Computed values

## α-Al$_2$O$_3$, Au-on-Al substitution, net magnetization 1 μB (q = -1), 0 μB (q = -2)
HSE06 + one-dimensional multiphonon theory results
remark: such values missed their lab check badly, and real capture can be far faster
direct multiphonon capture cross-section at 300 K (electron capture at charge -1): 4.2e-24 cm²
direct multiphonon capture cross-section at 450 K (electron capture at charge -1): 9.3e-23 cm²
direct multiphonon capture coefficient at 300 K (electron capture at charge -1): 8e-17 cm³/s
activation energy of the capture cross-section near 300 K (electron capture at charge -1): 0.18 eV

## amorphous Ta$_2$O$_5$ bearing 4.7 OH groups per square nanometer, surface Ta atom (bonded to 5 O, and to N of the adsorbate; 3.7 Å below the adsorbate-free surface's top heavy atom) beside the adsorbed product of the step O-Ti(NMe2)3* + H2O → O-Ti(NMe2)2(OH)* + HNMe2 (earlier: Ti(NMe2)4 binds at O-H and loses NMe2 as HNMe2), coverage = 0.79/nm2
r²SCAN ΔSCF on r²SCAN+rVV10 geometries results
remark: its lab check passed, but had no case like this; one small patch, and a learned potential made the glass; the surface is metastable, as it has a lower form; its calibration, in a metal, may not carry over; the product may have lower forms; less sure for a transition metal in a compound
core-level Ta 4f7/2 binding energy (from the vacuum level of the adsorbate-free surface, calibrated to one measured line): 30.73 eV

## H adsorbed on Al-terminated NiAl(100), 1.5 × 10¹⁴ H atoms/cm², lowest-energy position
r²SCAN+rVV10 on rescaled rev-vdW-DF2 geometries results
remark: the same calculation in rev-vdW-DF2 missed its lab check on pure metals; the clean slab may be magnetic
adsorption energy (H taken from gaseous ½ H2, negative if exothermic): -0.57 eV

## amorphous phase of In-Ga-Zn-O with 3:2:1 cation stoichiometry, O atom (bonded to 2 In, 1 Ga and 1 Zn; 2.74 Å from the defect) at interstitial H (charge -1; as a hydroxyl; nearest metals Zn at 2.2 Å, Zn at 2.4 Å, Zn at 2.5 Å, In at 3.0 Å and In at 3.1 Å)
LAK on r²SCAN geometries results
remark: such values missed their lab check; a learned potential made the glass; the structure isn't a minimum in HSE06; it may ionize in a larger cell; metals trap two of the electrons, and in HSE06 such forms are almost never as stable as charge +1
quadrupole coupling C_Q of ¹⁷O: 3.66 MHz